DFT results

We ran PET-MAD-S 1.6 (machine-learned potential) on a neutral vacancy on the P sublattice (site 2 of 2) in RhAsP in P1 (relative to the pure elements, supercell of 36 atoms) and found that its defect formation energy is 2.8 eV. We ran MACE-MPA-0 (machine-learned potential) on Bi₃La₄Te in I4/mmm and found that its second-order elastic constant C44 is 17.98 GPa and its Poisson's ratio (Voigt–Reuss–Hill average) is 0.261. We ran SG4 on the InPd₆La₂(10-11) surface in P-3m1 (film thickness 7.7 Å) and found that its electron work function is 2.8 eV. We ran DFT-LDA on Nb at the Al position (11-fold site) in Al₃Cu₂ in P-3m1 (1 out of 18) and found that its DOS within ~0.4 eV of E_F is 0.312 states/eV per atom.